- Mg3SiPN5 (P2_1/c, monoclinic): r²SCAN+rVV10 mass density 3.14 g cm⁻³, decomposition energy ΔE_d (compound minus competing phases) 15 meV per atom, cohesive energy per atom 5.04 eV atom⁻¹
- CuMgNiCoSe4 (R3m, rhombohedral): r²SCAN+rVV10 mass density 6.13 g cm⁻³, decomposition energy ΔE_d (compound minus competing phases) 107 meV per atom, cohesive energy per atom 3.85 eV atom⁻¹, density of states at the Fermi level 0.42 per eV per atom
- Li11FeCr2Ti4O18 (C2/m, monoclinic): r²SCAN+U mass density 3.72 g cm⁻³, decomposition energy ΔE_d (compound minus competing phases) 19 meV per atom
- MnCr2S4 (C2/m, monoclinic): r2SCAN mass density 3.91 g cm⁻³, decomposition energy ΔE_d (compound minus competing phases) 32 meV per atom, cohesive energy per atom 4.22 eV atom⁻¹
- Cu2CrV3S8 (R-3m, rhombohedral): r²SCAN+rVV10 mass density 4.14 g cm⁻³, decomposition energy ΔE_d (compound minus competing phases) 0 meV per atom, cohesive energy per atom 4.66 eV atom⁻¹, density of states at the Fermi level 0.33 per eV per atom
- ordered Sr0.5Ca0.5Ru2As2 (Cmmm, orthorhombic): r2SCAN mass density 7.30 g cm⁻³, cohesive energy per atom 4.80 eV atom⁻¹, density of states at the Fermi level 0.312 per eV per atom
- LaNbS4 (Fmm2, orthorhombic): r²SCAN+rVV10 mass density 4.18 g cm⁻³, decomposition energy ΔE_d (compound minus competing phases) 273 meV per atom, cohesive energy per atom 5.32 eV atom⁻¹
- Ca2Ga2Te5 (Pbca, orthorhombic), no spin: r2SCAN mass density 5.01 g cm⁻³, cohesive energy per atom 3.37 eV atom⁻¹
- CaNiPd2 (P4/mmm): PBEsol mass density 8.27 g cm⁻³, decomposition energy ΔE_d (compound minus competing phases) 272 meV per atom, density of states at the Fermi level 0.99 per eV per atom
- Cu3MoO6 (P-1, triclinic): r2SCAN mass density 5.23 g cm⁻³, cohesive energy per atom 4.67 eV atom⁻¹
- Cs3NaRu2O8 (P-3m1): r2SCAN mass density 4.44 g cm⁻³, decomposition energy ΔE_d (compound minus competing phases) 16 meV per atom, cohesive energy per atom 4.21 eV atom⁻¹
- Fe6GeO8 (R-3, rhombohedral): r²SCAN+U mass density 5.52 g cm⁻³, decomposition energy ΔE_d (compound minus competing phases) 22 meV per atom
- CuGa2RhS5 (P2_1/m, monoclinic): r²SCAN+rVV10 mass density 4.56 g cm⁻³, decomposition energy ΔE_d (compound minus competing phases) 10 meV per atom, cohesive energy per atom 4.20 eV atom⁻¹
- Tm4ScOsTe4 (Cm): r²SCAN+rVV10 mass density 8.60 g cm⁻³, decomposition energy ΔE_d (compound minus competing phases) 50 meV per atom, density of states at the Fermi level 0.25 per eV per atom
- Cu5FeRh6O13 (P-6m2, hexagonal): r²SCAN+U mass density 6.84 g cm⁻³, decomposition energy ΔE_d (compound minus competing phases) 18 meV per atom
- GeSb2S7 (P-1): r²SCAN+rVV10 mass density 2.99 g cm⁻³, decomposition energy ΔE_d (compound minus competing phases) 93 meV per atom, cohesive energy per atom 3.30 eV atom⁻¹
- Ge2NbO6 (R-3m, rhombohedral): r2SCAN mass density 5.19 g cm⁻³, decomposition energy ΔE_d (compound minus competing phases) 305 meV per atom, cohesive energy per atom 5.35 eV atom⁻¹, density of states at the Fermi level 0.18 per eV per atom
- CuWO3 (Cmmm, orthorhombic): r2SCAN mass density 7.49 g cm⁻³, decomposition energy ΔE_d (compound minus competing phases) 99 meV per atom, cohesive energy per atom 5.83 eV atom⁻¹, density of states at the Fermi level 0.22 per eV per atom
- vasilite (Pd16S7), no spin: r²SCAN+rVV10 mass density 8.94 g cm⁻³, cohesive energy per atom 4.35 eV atom⁻¹, density of states at the Fermi level 0.663 per eV per atom
- Mo5P3 (Pnma): r²SCAN+rVV10 mass density 8.37 g cm⁻³, decomposition energy ΔE_d (compound minus competing phases) 124 meV per atom, cohesive energy per atom 5.51 eV atom⁻¹, density of states at the Fermi level 0.82 per eV per atom
- CaSn2Se4F2 (C2/m, monoclinic): r2SCAN mass density 4.31 g cm⁻³, decomposition energy ΔE_d (compound minus competing phases) 251 meV per atom, cohesive energy per atom 3.72 eV atom⁻¹
- In2Al (P-3, trigonal): r2SCAN mass density 6.19 g cm⁻³, cohesive energy per atom 2.76 eV atom⁻¹, density of states at the Fermi level 0.43 per eV per atom
- rock-salt CrN (Fm-3m), no spin: r2SCAN mass density 6.71 g cm⁻³, cohesive energy per atom 4.35 eV atom⁻¹, density of states at the Fermi level 1.749 per eV per atom [measured: CrN (cubic, Fm-3m): density = 6.14 g/cm³ (theoretical); CrN (rock-salt, Fm-3m): cohesive energy = 5.15 eV per atom]
- CuAuSe2 (C2/m, monoclinic): r²SCAN+rVV10 mass density 8.85 g cm⁻³, density of states at the Fermi level 0.264 per eV per atom
- Ba3NiPd5 (P-3m1, trigonal): r2SCAN mass density 8.87 g cm⁻³, decomposition energy ΔE_d (compound minus competing phases) 57 meV per atom, cohesive energy per atom 3.97 eV atom⁻¹, density of states at the Fermi level 0.16 per eV per atom
- C16 Zr2Fe, no spin: r2SCAN mass density 7.10 g cm⁻³, cohesive energy per atom 5.30 eV atom⁻¹, density of states at the Fermi level 0.791 per eV per atom
- Cu2TiO5 (P-1, triclinic): r2SCAN mass density 4.71 g cm⁻³, decomposition energy ΔE_d (compound minus competing phases) 60 meV per atom, cohesive energy per atom 4.91 eV atom⁻¹, density of states at the Fermi level 0.18 per eV per atom
- P4S10 (Cc): r²SCAN+D4 mass density 1.76 g cm⁻³, decomposition energy ΔE_d (compound minus competing phases) 28 meV per atom [measured: P4S10 (triclinic, P-1): density = 2.03 g/cm³]
- NaBaAlO3 (C2/c): r2SCAN mass density 4.86 g cm⁻³, decomposition energy ΔE_d (compound minus competing phases) 17 meV per atom, cohesive energy per atom 5.33 eV atom⁻¹
- Ag2Ir2O5 (Cmc2_1, orthorhombic): r2SCAN mass density 10.43 g cm⁻³, decomposition energy ΔE_d (compound minus competing phases) 58 meV per atom, cohesive energy per atom 4.42 eV atom⁻¹, density of states at the Fermi level 0.31 per eV per atom
- Sc2ZrSnO6 (R3): r2SCAN mass density 5.11 g cm⁻³, decomposition energy ΔE_d (compound minus competing phases) 180 meV per atom, cohesive energy per atom 6.56 eV atom⁻¹
- Sr2NiGa5Si (Pmma, orthorhombic): r2SCAN mass density 5.45 g cm⁻³, decomposition energy ΔE_d (compound minus competing phases) 50 meV per atom, cohesive energy per atom 3.50 eV atom⁻¹, density of states at the Fermi level 0.29 per eV per atom